Computed values

supported Ta_2 cluster on bare TiN(111), Ti-terminated, most stable structure located, not reacted with the substrate / DFT (PBEsol) (remark: the same calculation in r2SCAN+rVV10 missed its lab check; includes a change of the slab's own moment; the program warned about an electronic state; the slab's magnetism may be an artefact) / binding energy per atom against isolated adatoms (positive if bound): 0.84 eV / energy to detach one atom as an isolated adatom: 1.68 eV / energy per atom relative to the bulk metal: 1.47 eV / binding energy per atom against free atoms (positive if bound): 7.47 eV
Co_3 on Si(100)-(2×1) fully terminated by F at one F per dimer atom, lowest-energy motif found, surface reactions not excluded / DFT (PBEsol) (remark: the same calculation in r2SCAN+rVV10 missed its lab check; an atom lies within the surface; it reacts with the surface, and a lower structure may well be missing) / binding energy per atom against isolated adatoms (positive if bound): -0.33 eV / energy per atom relative to the bulk metal: 0.88 eV / binding energy per atom against free atoms (positive if bound): 4.94 eV
a 6-atom Au cluster on α-cristobalite SiO2(101) with 4.9 single silanols per nm², lowest form found, unreacted with the surface / rev-vdW-DF2 (remark: the same calculation in r2SCAN+rVV10 missed its lab check) / binding energy per atom against isolated adatoms (positive if bound): 1.79 eV / energy to detach one atom as an isolated adatom: 2.85 eV / energy per atom relative to the bulk metal: 1.22 eV / binding energy per atom against free atoms (positive if bound): 2.15 eV / energy to split into adsorbed clusters of 4 and 2 atoms: 1.70 eV / energy to split into adsorbed clusters of 3 and 3 atoms: 3.26 eV